Computed values

PBE predicts that cubic Laves phase Ir<sub>2</sub>Sr (-2.4% uniaxial strain parallel to [111]) has a volume of 19 Å³ per atom.
PET-OMat-S (machine-learned potential) gives HfPb4Ge5 (I-4) a volume of 33 Å³ per atom.